r2SCAN predicts that WSnNaRb2Cs2O3F9 [#160] has a magnetization M of 0.0 μB per atom.

r²SCAN+rVV10 gives AcNbO4 (actinium niobium oxide) [#13] a magnetization M of 0.0 μB per atom.